DFT results

PBE gives platinum monosilicide (PtSi) in No. 221 (lattice parameters set to CoSi values) a DOS near EF (about ±0.2 eV) of 0.221 states/eV per atom, a ⟨vF⟩ of 11.82 10⁵ m/s, a G_VRH of 76.42 GPa, a Young's modulus (Voigt–Reuss–Hill average) of 220.9 GPa, a second-order elastic constant C11 of 684.0 GPa and a second-order elastic constant C12 of 671.5 GPa. PBEsol gives cobalt monoaluminide (CoAl) in No. 8 ((010) plane strained biaxially by +1%) a DOS near EF (about ±0.2 eV) of 0.864 states/eV per atom, an electron spin polarization in an energy window around EF of -26.25 %, a max. atomic spin moment ms of 0.589 μ_B, an elastic strain energy of 2.278 meV per atom and a mean in-plane stress σ∥ (positive = tensile) of 3.015 GPa. LDA predicts that PbGe5C2 in P3m1 has a DOS near EF (about ±0.2 eV) of 0.340 states/eV per atom. PBE predicts that TaPtGe in No. 129 (at 4 gigapascals) has a DOS near EF (about ±0.2 eV) of 0.672 states/eV per atom. SCAN predicts that SrTaNb2O6 in No. 38 has a DOS near EF (about ±0.2 eV) of 0.262 states/eV per atom. SCAN gives Ta3NbCN3 in Cm (at 6 GPa) a DOS near EF (about ±0.2 eV) of 0.277 states/eV per atom. PBE predicts that WTiC2 in No. 187 (remark: doubtful) has a DOS near EF (about ±0.2 eV) of 0.387 states/eV per atom. rSCAN predicts that AuAg3In in No. 160 ((0001) plane strained biaxially by +1.5%) has a DOS near EF (about ±0.2 eV) of 0.310 states/eV per atom.